reactant complex of the gas-phase abstraction Ir(cod)Cp + H → Ir(cyclo[CH2CH2CHCHCH2CHCHCH])Cp + H2, doublet; cod: 1,5-cyclooctadiene | ωB97X-D3(BJ) | C-H distance (bond that the reaction breaks) 1.10 Å | C-H Mayer bond order (bond that the reaction breaks) 0.94 | H-H distance (bond that the reaction forms) 2.13 Å | H-H Mayer bond order (bond that the reaction forms) 0.00
product complex of the gas-phase abstraction Rh(MeCp)(chd) + F → Rh(cyclo[CH2CHCHCHCHCH])(MeCp) + HF, doublet; chd: 1,3-cyclohexadiene | ωB97X-D3(BJ) | C-H distance (bond that the reaction breaks) 2.31 Å | C-H Mayer bond order (bond that the reaction breaks) 0.03 | F-H distance (bond that the reaction forms) 0.95 Å | F-H Mayer bond order (bond that the reaction forms) 0.89
gas-phase abstraction by NH2 from Rh(EtCp)(CO)2 giving Rh(cyclo[C(CHCH3)CHCHCHCH])(CO)2 and NH3 | ωB97X-D3(BJ) | C-H distance (reacting bond in the first reactant) 1.10 Å | C-H Mayer bond order (reacting bond in the first reactant) 0.94 | Hirshfeld charge on the Rh in the first reactant 0.21 e | Hirshfeld charge on the C at the reaction site in the first reactant -0.07 e
the gas-phase abstraction Ru(Me-amd)2(CO)2 + CH3 → Ru(CH3NC(CH2)NCH3)(Me-amd)(CO)2 + CH4, Me-amd: N,N'-dimethylacetamidinate | ωB97X-D3(BJ) | C-H distance (reacting bond in the first reactant) 1.10 Å | C-H Mayer bond order (reacting bond in the first reactant) 0.95 | Hirshfeld charge on the Ru in the first reactant 0.42 e | Hirshfeld charge on the C at the reaction site in the first reactant -0.10 e
the reactant complex of the gas-phase abstraction Ti(CH3)2Cp2 + NH2 → Ti(CH2)(CH3)Cp2 + NH3, doublet | ωB97X-D3(BJ) | C-H distance (bond that the reaction breaks) 1.10 Å | C-H Mayer bond order (bond that the reaction breaks) 0.91 | N-H distance (bond that the reaction forms) 2.51 Å | N-H Mayer bond order (bond that the reaction forms) 0.00
reactant complex of the gas-phase abstraction Ir(Me-amd)(CO)2 + H → Ir(CH3NC(CH2)NCH3)(CO)2 + H2, doublet; Me-amd: N,N'-dimethylacetamidinate | ωB97X-D3(BJ) | C-H distance (bond that the reaction breaks) 1.10 Å | C-H Mayer bond order (bond that the reaction breaks) 0.94 | H-H distance (bond that the reaction forms) 4.22 Å | H-H Mayer bond order (bond that the reaction forms) 0.00
transition state of the gas-phase abstraction Ti(CH3CH(CH3)O)4 + H → Ti(CH3CH(CH3)O)3(CH3C(CH3)O) + H2, on the doublet surface | ωB97X-D3(BJ) | C-H distance (breaking bond) 1.22 Å | C-H Mayer bond order (breaking bond) 0.64 | H-H distance (forming bond) 1.11 Å | H-H Mayer bond order (forming bond) 0.30
an intermediate of the gas-phase oxidative addition Ir(hfac)(CO) + CH4 → IrH(hfac)(CH3)(CO), singlet, with both the old and the new bonds; hfac: hexafluoroacetylacetonate | ωB97X-D3(BJ) | C-H distance (bond that the reaction breaks) 1.18 Å | C-H Mayer bond order (bond that the reaction breaks) 0.69 | Ir-C distance (bond that the reaction forms) 2.33 Å | Ir-C Mayer bond order (bond that the reaction forms) 0.37 | Ir-H distance (bond that the reaction forms) 1.75 Å | Ir-H Mayer bond order (bond that the reaction forms) 0.35